r2SCAN+D4 gives C4H6O3N2 (space group P212121) (remark: without LO-TO splitting) a highest zone-center phonon frequency of 3208 cm⁻¹.